Rb3BiSe4 (space group I-43m)
functional: r²SCAN
effective mass of electrons: 0.68 m_e

In2Ga2S2TeSe (space group Pm)
functional: DFT-LDA
effective mass of electrons: 0.27 m_e

Sc4Se3Te3 (space group Cm)
functional: rVV10
remark: doubtful
effective mass of electrons: 0.43 m_e

Ba2In2O5 (space group C2/m)
functional: AM05
effective mass of electrons: 0.30 m_e

lithium zinc phosphide (space group P6_3mc)
functional: GGA-PBEsol
effective mass of electrons: 0.20 m_e

NbV3Fe4Sb4 (space group P-43m)
functional: r²SCAN
effective mass of electrons: 0.57 m_e

AgScS2 (space group P3m1)
functional: HSE
effective mass of electrons: 0.87 m_e

Ag3TaSe2Te2 (space group Cmm2)
functional: GGA-PBEsol
remark: doubtful
effective mass of electrons: 0.99 m_e